Computed values

[r²SCAN] GdPt2InSi (space group P4/nmm): N(EF) = 0.56 per eV per atom